DFT results

[r²SCAN ΔSCF on r²SCAN+rVV10 geometries] clean wurtzite ZnO(10-10), Ge atom (in GeH3; bonded to 3 H, and to O of the surface) of reacted GeH4 (split into GeH3 (on O) and H (on Zn)), adsorbed at an areal density of 0.75/nm² (remark: not checked against measurements; a 3p hole stands in for the 3d one; other products may be lower): Ge 3d5/2 CLS relative to Ge coordinated to 4 H in an isolated GeH4 molecule = -0.34 eV, initial-state contribution to the Ge 3d5/2 core-level shift relative to Ge bonded to 4 H in gas-phase GeH4 = 1.42 eV, electronic relaxation part of the germanium 3d5/2 XPS shift, referenced to Ge attached to 4 H in GeH4 vapour = -1.76 eV